Calculated properties

Within r²SCAN, AlGa₅Cs₄ (C2) is found to have a mean Bader charge (Cs) of 0.70 e, a mean Bader charge (Ga) of -0.74 e and a mean Bader charge (Al) of 0.91 e. Within r²SCAN, Ir₆TaSc₅ (Immm) is found to have a mean Bader charge (Sc) of 1.63 e, a mean Bader charge (Ta) of 1.61 e and a mean Bader charge (Ir) of -1.63 e. Within r²SCAN, Y2Mg2Ru (I4/mmm) is found to have a mean Bader charge (Y) of 1.37 e, a mean Bader charge (Mg) of -0.27 e and a mean Bader charge (Ru) of -2.20 e. SnAsTe₃ (R3m) was studied in r2SCAN+rVV10, where its mean Bader charge (Sn) equals 0.72 e, its mean Bader charge (As) equals 0.19 e and its mean Bader charge (Te) equals -0.30 e. IrNiCo₂ (I-4m2) was studied in r²SCAN, where its mean Bader charge (Co) equals 0.34 e, its mean Bader charge (Ni) equals 0.05 e and its mean Bader charge (Ir) equals -0.73 e. Within r²SCAN, BaMg4Zn9 (I4/mcm) is found to have a mean Bader charge (Ba) of 1.17 e, a mean Bader charge (Mg) of 1.51 e and a mean Bader charge (Zn) of -0.80 e. Within r²SCAN, TaTi₂ScN₄ (P2/m) is found to have a mean Bader charge (Sc) of 1.76 e, a mean Bader charge (Ti) of 1.81 e, a mean Bader charge (Ta) of 2.11 e and a mean Bader charge (N) of -1.87 e. Within r²SCAN, Al₂Au₂AgCu₂ (C2/m) is found to have a mean Bader charge (Cu) of -0.61 e, a mean Bader charge (Ag) of -0.22 e, a mean Bader charge (Au) of -1.00 e and a mean Bader charge (Al) of 1.72 e. Within r2SCAN+rVV10, Zn₂BiRbBr₈ (R-3) is found to have a mean Bader charge (Rb) of 0.89 e, a mean Bader charge (Bi) of 1.55 e, a mean Bader charge (Zn) of 1.02 e and a mean Bader charge (Br) of -0.56 e. Within r²SCAN, Rh₂MgSi (P4/mmm) is found to have a mean Bader charge (Mg) of 1.59 e, a mean Bader charge (Rh) of -1.27 e and a mean Bader charge (Si) of 0.96 e. Ti₃Mn₃Te₂O₁₆ (Cm) was studied in r2SCAN+U, where its mean Bader charge (Mn) equals 1.75 e, its mean Bader charge (Ti) equals 2.37 e, its mean Bader charge (Te) equals 3.43 e and its mean Bader charge (O) equals -1.20 e. AgPd₂P₂O₈ (Fddd) was studied in r²SCAN, where its mean Bader charge (Ag) equals 1.02 e, its mean Bader charge (Pd) equals 1.11 e, its mean Bader charge (P) equals 3.86 e and its mean Bader charge (O) equals -1.37 e. IrCuSn4 (I4/mcm) was studied in r²SCAN, where its mean Bader charge (Ir) equals -1.27 e, its mean Bader charge (Cu) equals 0.04 e and its mean Bader charge (Sn) equals 0.31 e. Within r²SCAN, Ni₅TiGe (P4/mmm) is found to have a mean Bader charge (Ti) of 1.47 e, a mean Bader charge (Ni) of -0.31 e and a mean Bader charge (Ge) of 0.07 e. Within r²SCAN, Ag₂PtCa₈ (C2/m) is found to have a mean Bader charge (Ca) of 1.14 e, a mean Bader charge (Pt) of -3.57 e and a mean Bader charge (Ag) of -2.76 e. Within r²SCAN, W₂Ti₄Ge₃C₃ (C2/c) is found to have a mean Bader charge (Ti) of 1.52 e, a mean Bader charge (W) of 1.03 e, a mean Bader charge (Ge) of -0.86 e and a mean Bader charge (C) of -1.86 e. Within r2SCAN+U, NiNb₃P₆O₂₄ (P1) is found to have a mean Bader charge (Ni) of 1.67 e, a mean Bader charge (Nb) of 3.03 e, a mean Bader charge (P) of 3.91 e and a mean Bader charge (O) of -1.43 e. Within r2SCAN+rVV10, PdAs₂F₁₂ (P-1) is found to have a mean Bader charge (Pd) of 1.27 e, a mean Bader charge (As) of 3.23 e and a mean Bader charge (F) of -0.65 e. Zn₇NiLa₂ (P-4m2) was studied in r²SCAN, where its mean Bader charge (La) equals 1.49 e, its mean Bader charge (Ni) equals -0.56 e and its mean Bader charge (Zn) equals -0.35 e. La2Au2Al3 (C2/m) was studied in r²SCAN, where its mean Bader charge (La) equals 1.37 e, its mean Bader charge (Au) equals -2.09 e and its mean Bader charge (Al) equals 0.48 e. Within r2SCAN+rVV10, C₂₆H₃₁NO₄ (P1) is found to have a mean Bader charge (C) of 0.16 e, a mean Bader charge (H) of 0.05 e, a mean Bader charge (O) of -1.16 e and a mean Bader charge (N) of -1.10 e. Within r2SCAN+rVV10, ZrGeTe₄ (Cmc2₁) is found to have a mean Bader charge (Zr) of 1.69 e, a mean Bader charge (Ge) of 0.22 e and a mean Bader charge (Te) of -0.48 e. Within r2SCAN+U+rVV10, Cs2VI5 (Fmm2) is found to have a mean Bader charge (Cs) of 0.84 e, a mean Bader charge (V) of 1.40 e and a mean Bader charge (I) of -0.61 e. Within r²SCAN, SnAg₃Sr₂ (Cm) is found to have a mean Bader charge (Sr) of 1.38 e, a mean Bader charge (Ag) of -0.66 e and a mean Bader charge (Sn) of -0.76 e. ZnAgBaF₇ (P2₁/c) was studied in r²SCAN, where its mean Bader charge (Ag) equals 1.57 e, its mean Bader charge (Ba) equals 1.77 e, its mean Bader charge (Zn) equals 1.53 e and its mean Bader charge (F) equals -0.70 e. Al₃Ga₄ (P6₃/m) was studied in r²SCAN, where its mean Bader charge (Ga) equals -0.39 e and its mean Bader charge (Al) equals 0.52 e. Zr₆NiN₃ (P2₁/m) was studied in r²SCAN, where its mean Bader charge (Ni) equals -1.84 e, its mean Bader charge (Zr) equals 1.27 e and its mean Bader charge (N) equals -1.94 e. Within r²SCAN, ZnCu₅Ni (Cm) is found to have a mean Bader charge (Ni) of -0.11 e, a mean Bader charge (Cu) of -0.03 e and a mean Bader charge (Zn) of 0.26 e. Within r²SCAN, PtNb₂Ti₅ (I4/mmm) is found to have a mean Bader charge (Ti) of 0.82 e, a mean Bader charge (Nb) of -0.77 e and a mean Bader charge (Pt) of -2.55 e. Within r2SCAN+U, Mn₆MgO₁₂ (Cc) is found to have a mean Bader charge (Mg) of 1.76 e, a mean Bader charge (Mn) of 1.96 e and a mean Bader charge (O) of -1.13 e. BiKP₂S₆ (P2₁) was studied in r²SCAN, where its mean Bader charge (K) equals 0.85 e, its mean Bader charge (Bi) equals 1.44 e, its mean Bader charge (P) equals 1.37 e and its mean Bader charge (S) equals -0.84 e. Within r²SCAN, Ag₂BaAs₂ (I4/mmm) is found to have a mean Bader charge (Ba) of 1.35 e, a mean Bader charge (Ag) of 0.00 e and a mean Bader charge (As) of -0.68 e.